Computed values

a-InGaZnO4 (cooling rate 3 K/ps), O atom (bonded to 1 In and 2 Ga; to 2 In and 2 Ga without the defect; 3.87 Å from the defect) at interstitial H (charge -1; as a hydroxyl; nearest metals Ga at 2.4 Å, Ga at 2.4 Å, In at 2.6 Å, In at 2.7 Å and In at 2.9 Å) | LAK on r²SCAN geometries (remark: such values missed their lab check; a learned potential made the glass; metals trap two of the electrons, and in HSE06 such forms are almost never as stable as charge +1) | quadrupole coupling C_Q of ¹⁷O -4.44 MHz